Computed values

Cu4 Ga4 Sr1 (101) surface (space group #87), 7.9 Å film | HISS | density of states within about 0.2 eV of the Fermi level 0.319 states/eV per atom
Ge1 Si1 Zr3 (space group #65) | N12 | density of states within about 0.4 eV of the Fermi level 0.719 states/eV per atom
Co4 Fe1 Pt1 (space group #191) | EAM (force field) | elastic constant C44 32.41 GPa | Poisson's ratio (Hill average) 0.363 | longitudinal speed of sound in a polycrystal 5.009 km/s | transverse speed of sound in a polycrystal 2.320 km/s | elastic Debye temperature 344.2 K
B2 Mn1 Mo4 Si1 (space group #69), neutral B on the Si site, 32-atom cell | hybrid DFT (HSE06) (remark: not the ground state) | density of states within about 0.4 eV of the Fermi level 0.383 states/eV per atom | spin polarisation near the Fermi level 23.39 % | net spin moment of the cell 11.93 μB | largest spin moment on one atom 3.386 μB
Co3 Cu1 Pt4 (110) surface (space group #123), 5.7 Å film | DFT (r2SCAN) | net moment 1.03 μB per atom
Zr2TiSiO8 (space group Cmm2), Nb substituting for Ti, 1 in 4 | PBEsol+DMFT | largest lasting moment of a d shell in the paramagnet 0.745 μB | largest instantaneous moment of a d shell 1.480 μB
cubic perovskite RbCaH₃ | PET-OMat-S+D3(BJ) (machine-learned potential) | longitudinal speed of sound in a polycrystal 4.716 km/s | transverse speed of sound in a polycrystal 2.938 km/s | elastic Debye temperature 368.2 K
Al1 B3 N4 (space group #160) | PET-MAD-S 1.6 (machine-learned potential) | energy of formation -1.14 eV per atom
Al1 As2 Ga3 N2 (010) surface (space group #8), 8.9 Å film | DFT (r2SCAN) | mean distance to the nearest neighbour 2.034 Å | distance between the film's outermost nuclei 8.315 Å | shortest distance between two atoms 1.822 Å
Br6 Hf1 Ti1 (space group #162), neutral Hf interstitial, 24-atom cell, from the pure elements | MACE-MPA-0 (machine-learned potential) (remark: doubtful: it includes the strain energy of another functional's geometry) | defect formation energy 1.93 eV
Br6 Cu2 Mo1 (space group #148), nanosheet, 1 layer | HSE06+D3(BJ) | ionization potential 6.63 eV
Ba1 O6 V2 (space group #21), P on the O site (site 1 of 5), 1 in 18 | DD-RSH-CAM (remark: doubtful) | calculated widest gap near the Fermi level 2.747 eV
Cs1 S3 V1 (110) surface (space group #2), 9.9 Å film | DFT (LDA) | net moment 0.04 μB per atom
I1 N1 Zn2 (001) surface (space group #62), 11.8 Å film | DFT (r2SCAN) | calculated smallest direct gap 2.315 eV
Ba1 Sb1 (space group #189), K on the Ba site (site 2 of 2), 1 in 18 | SG4 (remark: doubtful: it includes the strain energy of another functional's geometry) | substitution energy 1.80 eV
Fe2 Ir3 Zn1 (110) surface (space group #123), 5.7 Å film | DFT (LDA) | density of states within about 0.2 eV of the Fermi level 1.258 states/eV per atom | spin polarisation near the Fermi level 9.41 % | largest spin moment on one atom 2.593 μB
Ga1 Pd1 Zr2 (110) surface (space group #123), 4.3 Å film | r2SCAN+SOC | density of states within about 0.2 eV of the Fermi level 1.383 states/eV per atom
Au1 B1 (space group #69) | MVS | reflectance at 589 nm 39.80 % | refractive index at 589 nm 1.243 | extinction coefficient at 589 nm 1.797 | refractive index at 193 nm 1.616 | extinction coefficient at 193 nm 1.827
Ag1 Ba1 Sb1 Se3 (space group #11) | MACE-MPA-0 (machine-learned potential) | volume 29.4 Å³ per atom
Cu2 In3 Y3 (space group #157), neutral Cu on the In site, 24-atom cell, from the pure elements | WC (remark: doubtful: it includes the strain energy of another functional's geometry) | defect formation energy 1.15 eV
S1 Se1 Ta1 (space group #8) | rVV10 | mean distance from S to its 3 nearest neighbours 2.494 Å | mean distance from Se to its 3 nearest neighbours 2.637 Å
Ag2ZnCl4 (space group I-4) | hybrid DFT (HSE06) | calculated widest gap near the Fermi level 3.847 eV | calculated gap between filled and empty levels 3.847 eV
Al3 Ge2 Sc2 (space group #12) | hybrid DFT (HSE06) | density of states within about 0.2 eV of the Fermi level 0.269 states/eV per atom
Ir3 Ru1 (space group #187) | WC | density of states within about 0.4 eV of the Fermi level 1.014 states/eV per atom
Au1 In3 Sb1 Sn1 (space group #25), Zn on the Sn site, 1 in 4 | hybrid DFT (HSE06) | substitution energy -0.33 eV
Na3NbS2Se2 (space group Fmm2), P substituting for Se, 1 in 8 | DFT-PBEsol | substitution energy 2.57 eV
As2 Ba1 Mn1 Rh1 (space group #119) | DFT (r2SCAN) | net moment 0.57 μB per atom
In3 S2 Se1 Te1 (space group #2) | DFT (r2SCAN) | density 5.761 g/cm³ | mean distance to the nearest neighbour 2.716 Å | lattice constant a 6.816 Å | lattice constant b 7.892 Å | lattice constant c 7.979 Å | mean distance from Se to its 4 nearest neighbours 2.797 Å
In4 S1 Se3 (space group #164), neutral vacancy on the Se sublattice (site 1 of 3), 48-atom cell, from the pure elements | rVV10 | defect formation energy 2.05 eV
InAl5As5Sb (space group Pm), neutral As-on-Al antisite (site 5 of 5), 24-atom cell, from the pure elements | DFT (r2SCAN) | defect formation energy 2.51 eV
Hf3 P4 Ti1 (112̄0) surface (space group #156), 9.0 Å film | hybrid DFT (HSE06) | calculated band gap 0.00 eV
In4 P3 Sb1 (space group #160), neutral P on the Sb site, 32-atom cell, from the pure elements | r2SCAN+D3(BJ) | defect formation energy -0.56 eV